DFT results

According to DFT (PBE), tetragonal CdLi₂SiTe₄ [I4̄] (under +4.5% shear between [100] and [001]) has a hole effective mass (harmonic mean over directions) of 0.421 m_e, an E_strain of 3.119 meV atom⁻¹ and a shear component of the stress tensor of 0.702 GPa.

At the RPBE level, orthorhombic Ta₂O₅ [Pmm2] ((001) in-plane biaxial strain of +2%, no out-of-plane cell relaxation) shows a hole effective mass (harmonic mean over directions) of 1.853 m_e.

According to DFT (PBEsol), orthorhombic InScYN₃ [Imm2] (under +5.4% shear between [001] and [100]) has a hole effective mass (harmonic mean over directions) of 0.624 m_e, an E_strain of 8.246 meV atom⁻¹ and a shear component of the stress tensor of 3.740 GPa.

According to r2SCAN meta-GGA, monoclinic ScYSi₂O₇ [C2] ((100)-plane biaxial strain: +1.6%) (remark: doubtful) has a hole effective mass (harmonic mean over directions) of 3.176 m_e.

At the optB88-vdW level, rhombohedral Cd₅SeTe₄ [R3m] shows a hole effective mass (harmonic mean over directions) of 0.130 m_e.

At the MS2 level, cubic MoRb₄S₄ [P4̄3m] shows a hole effective mass (harmonic mean over directions) of 2.473 m_e and a maximum site-projected spin moment of 1.385 μB.

According to GLLB-SC, a two-dimensional (2D) nanosheet of W₂S₃Se has a hole effective mass (harmonic mean over directions) of 0.422 m_e.

According to MS2, rhombohedral As₂SeTe₂ [R3m] (remark: doubtful: the gap is so narrow that the bands may be inverted) has a hole effective mass (harmonic mean over directions) of 0.034 m_e.

According to DFT-LDA, trigonal NaKCl₂ [P3̄m1] has a hole effective mass (harmonic mean over directions) of 1.204 m_e.

According to mBJ, SnSi3 [P3] (on the lattice of GeSi3) has a hole effective mass (harmonic mean over directions) of 0.263 m_e.

According to DFT-LDA, α-BeCl₂ has a hole effective mass (harmonic mean over directions) of 2.920 m_e.

At the DFT (PBEsol) level, monoclinic Rb₆ClBr₅ [C2/m] ((100) in-plane biaxial strain of +1%, no out-of-plane cell relaxation) (remark: doubtful) shows a hole effective mass (harmonic mean over directions) of 1.123 m_e.

At the DFT (PBE) level, SiGeC14 [Imm2] shows a hole effective mass (harmonic mean over directions) of 0.530 m_e.

At the DFT (PBEsol) level, tetragonal MgCaS₂ [P4/mmm] shows a hole effective mass (harmonic mean over directions) of 0.443 m_e.

According to optB88-vdW, Mo2STe3 [Imm2] (-0.5% biaxial strain in the (010) plane) has a hole effective mass (harmonic mean over directions) of 1.016 m_e, an E_strain of 0.655 meV atom⁻¹ and a mean in-plane stress (negative in compression) of -0.828 GPa.

According to DFT (PBEsol), rhombohedral ZnCdSi₂O₆ [R3] ((0001) in-plane biaxial strain of +4.5%, no out-of-plane cell relaxation) (remark: doubtful) has a hole effective mass (harmonic mean over directions) of 2.620 m_e.

At the r2SCAN+D4 level, rhombohedral perovskite AlBiO₃ ((0001)-plane biaxial strain: -0.75%) shows a hole effective mass (harmonic mean over directions) of 1.663 m_e, an E_strain of 1.904 meV atom⁻¹ and a mean in-plane stress (negative in compression) of -3.366 GPa.

At the DFT (PBE) level, SnCSi2O8 [C2] (-2.25% biaxial strain in the (001) plane) (remark: doubtful) shows a hole effective mass (harmonic mean over directions) of 3.613 m_e.

According to GFN1-xTB (tight binding), ZrS2 [P21/c] (+2.4% biaxial strain in the (001) plane) (remark: doubtful) has a hole effective mass (harmonic mean over directions) of 1.604 m_e.

According to DFT (PBE), orthorhombic Ti₂SnO₆ [C222] (remark: doubtful) has a hole effective mass (harmonic mean over directions) of 2.829 m_e.

At the DFT (PBE) level, monoclinic Cd₆TeS₃Se₂ [Cm] ((001)-plane biaxial strain: -1%) (remark: doubtful) shows a hole effective mass (harmonic mean over directions) of 0.254 m_e.

According to DFT (PBEsol), cubic SnTi₂CaO₆ [Fm3̄m] (remark: doubtful) has a hole effective mass (harmonic mean over directions) of 0.644 m_e.

At the PBEsol+D3 level, trigonal ZnCdSe₂ [P3m1] (lattice parameters set to CdZnS₂ values) shows a hole effective mass (harmonic mean over directions) of 0.303 m_e.

At the r2SCAN meta-GGA level, monoclinic Hf₂ThO₆ [C2/m] (remark: doubtful: two programs disagree under PBEsol) shows a hole effective mass (harmonic mean over directions) of 1.566 m_e.